monoclinic Ir2O2BrCl3 (C2)
functional: rev-vdW-DF2
formation energy from the elements: -0.6 eV atom⁻¹

tetragonal NiCu5Cr2 (I4/mmm)
functional: PET-OMat-S (machine-learned potential)
formation energy from the elements: 0.2 eV atom⁻¹

tetragonal Fe4Ni3 (I4/mmm)
functional: DFT (PBEsol)
formation energy from the elements: 0.1 eV atom⁻¹

orthorhombic dimanganese nitride (Pnnm)
functional: WC
remark: doubtful: it includes the strain energy of another functional's geometry
formation energy from the elements: -0.5 eV atom⁻¹